{"formula": "CHOH adsorbed on the Ru(10-15) surface at an ethylbenzene precoverage of 1.8 nm⁻²", "case": "1.69 nm² cell, PhEt: ethylbenzene", "xc": "r2SCAN+rVV10//rev-vdW-DF2", "remark": "the same calculation in rev-vdW-DF2 missed its lab check on clean surfaces", "formation energy relative to CH4(g), H2O(g) and H2(g) [eV]": 0.95}
{"formula": "near-interface B–H complex (B on the Si site) in HfO2/Si(001)", "case": "at a depth of 8.6 Å in Si, measured from interface 1 between its upper (001) face and HfO2", "xc": "HISS", "remark": "one site in one model; not checked against measurements", "energy of the passivation reaction with respect to free H2 molecules, for a Fermi level at the center of the Si bandgap (negative values exothermic) [eV]": 0.31}
{"formula": "cubic NiSi2", "sg": "#225", "case": "Na atom occupying a Ni lattice site, chemical-potential range limited by precipitation of the pure elements or by vacancies forming spontaneously, without other compounds as competing phases", "xc": "optB86b-vdW on r2SCAN geometries", "remark": "not checked against measurements", "Na impurity formation energy in the Ni-rich limit, referenced to bulk Na [eV]": 5.65, "Na impurity formation energy in the Si-rich limit, referenced to bulk Na [eV]": 4.66}
{"formula": "N2 adsorbed on bare monoclinic HfO2(001)", "case": "coverage 0.95 per nm², intact", "xc": "r2SCAN+rVV10", "remark": "the surface is metastable, as it has a lower form", "adsorbate binding energy Eb (more negative = stronger binding) [eV]": -0.43}